Computed values

We ran r²SCAN+rVV10 on an inhibitor layer of aniline (bound by aniline + Cl* → C6H6N* + HCl) on α-cristobalite SiO2(101) slab terminated with chlorine at 4.9 atoms/nm² (1.63 nm² cell, 0.6 molecules per nm²) (remark: this layer may not form) and found that its highest occupied level of the slab relative to vacuum is -5.58 eV and its conduction band minimum of the slab relative to vacuum is -1.67 eV. When H on the O site (H(O)) in baddeleyite-type HfO2 (threefold O site, charge +1, no free-carrier scattering, 1e20 defects/cm³) is calculated with PBEsol (partly with r²SCAN force constants) + T-matrix and Boltzmann transport (remark: the same calculation in r2SCAN missed its lab check on dopants that give free carriers; the defect's scattering is probably a little low; the host's anharmonic force constants fit less well than usual), the mean phonon scattering rate at 1.5 THz due solely to defect-induced IFC changes is 1.1 ns⁻¹, the mean phonon scattering rate at 2 THz due solely to defect-induced IFC changes is 4.2 ns⁻¹, the mean phonon scattering rate at 3 THz due solely to defect-induced IFC changes is 18 ns⁻¹, the mean phonon scattering rate at 4 THz due solely to defect-induced IFC changes is 27 ns⁻¹, the mean phonon scattering rate at 6 THz due solely to defect-induced IFC changes is 53 ns⁻¹ and the mean phonon scattering rate at 8 THz due solely to defect-induced IFC changes is 81 ns⁻¹. We ran r²SCAN with semicore states on an In atom (bonded to 5 O at 2.07 to 2.31 Å) in non-crystalline In–Ga–Zn oxide with [In]:[Ga]:[Zn] = 5:1:3 (defect-free, quenched sample 2) (remark: such values missed their lab check, which had only other elements; a learned potential made the glass) and found that its ¹¹⁵In C_Q is -175 MHz. When CH3 adsorbed on Al/Ni-terminated NiAl(110) is calculated with rev-vdW-DF2, the ΔE_ZPE upon adsorption is 0.11 eV, the total net Bader charge summed over the adsorbate atoms is -0.57 e, the adsorbate-induced work function change, one adsorbate per 0.94 nm² is -0.37 eV and the ω_max of the adsorbate (harmonic) is 2883 cm^-1. We ran r²SCAN+rVV10 on the clean Cu(111) surface after uptake of 6.1 Br atoms/nm² (0.66 nm² cell) (remark: from a provisional projection) and found that its ⟨ICOHP⟩ of intact Cu–Cu back bonds, before modification, surface Cu sites taking up 1 added Br is -0.86 eV and its back-bond strength as mean ICOHP after modification, intact Cu–Cu bonds of surface Cu bonded to 1 added Br is -0.82 eV. When Hf2Pd2In (space group P4/mbm) (r2SCAN structure) is calculated with LAK + Boltzmann transport with a constant relaxation time (remark: the same calculation in r2SCAN missed its lab check on Hall coefficients for a constant mean free path; so anisotropic that a polycrystal's value can lie far from the mean), the ordinary low-field Hall coefficient RH for B ∥ a at 295 K (negative for electrons) is 1.75 ×10⁻¹⁰ m³/C, the low-field ordinary Hall coefficient RH at 295 K for B ∥ c is 8.09 ×10⁻¹⁰ m³/C and the 295 K ordinary Hall coeff. (low field, avg. over directions, − for electrons, + for holes) is 3.86 ×10⁻¹⁰ m³/C. We ran ωB97M-V/C-PCM//B3LYP-D4 on rupture of the Si–O linkage of Si(OH)3-OSi(OH)3 (a molecular model of SiO2) in water on attack by HO2⁻ (whose O–O linkage stays intact) (3 further explicit waters, etchant at 1 mol/L, associative path) (remark: this method missed its lab check) and found that its activation free energy at 25 °C (largest rise from the reactants or any earlier minimum) is 58.4 kJ mol⁻¹ and its log10 of the pseudo-first-order Eyring rate constant per bond in s⁻¹ at 25 °C and 1 mol/L etchant is 2.6. We ran PBEsol + Boltzmann transport on rock-salt SnAs (space group Fm-3m) (remark: the same calculation in r2SCAN missed its lab check; the phonons aren't converged) and found that its electron mean free path at 295 K, ρλ/ρph is 12.5 nm and its current-weighted average mean free path of electrons at 295 K is 12.8 nm. We ran scalar-relativistic ωB97M-V on a pair of neutral Na and Bi atoms in vacuum (lowest electronic state found, classical scattering by the repulsive part of the potential, by centre-of-mass energy) (remark: not checked against measurements) and found that its σm at 100 eV is 4.00 Å², its σm at 300 eV is 2.43 Å², its σm at 1000 eV is 1.24 Å² and its σm at 3000 eV is 0.612 Å². We ran ωB97M-V/SMD//B3LYP-D4 with 12 explicit outer waters on aqueous [Mn(NH3)(OH)(H2O)4]⁺ (octahedral, sextet) and found that its total charge on the outer waters from IAO population analysis is 0.10 e. We ran HSE06 on BaAg5 (space group P6/mmm) (remark: not checked against measurements) and found that its Fermi surface area (both spin channels included) is 21.0 Å⁻², its vF (Fermi-surface average) is 8.90 ×10⁵ m/s and its electronic density of states at the Fermi energy, N(EF) is 0.523 states/(eV atom). We ran r²SCAN on Nb (space group Im-3m) (in tension along [110], other stresses relaxed) (remark: not checked against measurements; the structure may change to another form before the highest stress; in r2SCAN an instability sets in before the peak) and found that its engineering tensile strain at peak stress is 37.5 %. When cation-codoped polar orthorhombic Hf0.5Zr0.5O2 containing Y (12.5% of cation sites) and Ta (12.5% of cation sites) (stress-free, one quasi-random Hf12Zr12Y4Ta4O64 cell, lowest unconstrained path found for polarization reversal in 32 formula units) is calculated with PBEsol (remark: not checked against measurements), the ferroelectric switching barrier is 30.1 meV per formula unit. When gaseous TeCl4 (name: tellurium tetrachloride) is calculated with CCSD(T)//ωB97X-D3(BJ), the EA (adiabatic) is 3.21 eV. We ran rev-vdW-DF2 on a pseudomorphic Nb film on Au(111) (remark: the same calculation in r2SCAN+rVV10 missed its lab check on wetting) and found that its layer 1 addition energy per atom, relative to the equilibrium bulk metal (negative: wets) is 0.81 eV, its energy cost per atom of growing monolayer 2 from strain-free bulk metal is -0.10 eV, its energy cost per atom of growing monolayer 3 from strain-free bulk metal is 0.11 eV, its surface energy change Δγ at 1 ML, with the film metal referenced to its bulk is 1.75 J/m2 and its energy per atom to bury the first monolayer beneath the top substrate layer is -0.92 eV. We ran ωB97M-V//ωB97X-D3(BJ) on the gas-phase dissociation ZnEt(OEt)⁺ → ZnEt⁺ + OEt (remark: not checked against measurements; a structure keeps a stray imaginary mode) and found that its dissociation energy D_0 is 1.81 eV.